Computed values

alpha-Al2O3 (No. 167), oxygen-site bromine, net magnetization 1 μB (q = +2), 0 μB (q = +1), metastable geometry for q = +1 by r2SCAN + one-dimensional multiphonon theory with HSE06 coupling (remark: one charge is never the lowest (negative U); other routes probably dominate; such values missed their lab check badly, and real capture can be far faster) -> hole-capture cross section of the +1 charge state at 300 K, direct multiphonon process 6.7e-22 cm²